crystal  space group  functional  volume [Å^3/atom]
CuCd2InS4  I-42m  r²SCAN+rVV10  22.9
LiMoO2  I41/amd  r²SCAN+U  9.9